PBEsol on r2SCAN+rVV10 geometries run on short-circuited Zr(0001)/HfO2(001)/Zr(0001) capacitor with a polar Pca2_1 film, abrupt-interface single-domain slab with 8 cation planes, film lattice imposed in plane on hcp Zr, zero of polarization at cubic fluorite (remark: not checked against measurements; the electrode is strained by up to 7.1%; an electrode reconstructed) finished: internal electric field along the film normal (positive along the polarization) = 1.4 MV/cm
r2SCAN+rVV10 run on tetragonal P4mm PbZr0.5Ti0.5O3(001) ferroelectric capacitor with Au(001) electrodes under short-circuit boundary conditions, 16 cation planes thick, ending in (Zr,Ti)O2 below and PbO above, ordered alloy, fcc Au strained to fit the film, abrupt single-domain model, polarized away from the top interface (remark: not checked against measurements; sensitive to the k-mesh) finished: internal electric field along the film normal (positive along the polarization) = -5.2 MV/cm